Computed values

gaseous GaCl3(PMe3), name: trichloro(trimethylphosphine)gallium | G0W0@ωB97X-D3(BJ)//ωB97X-D3(BJ) (remark: not checked against measurements) | vertical ionization energy from occupied level 20 (counted from the HOMO, degenerate levels as one) 26.7 eV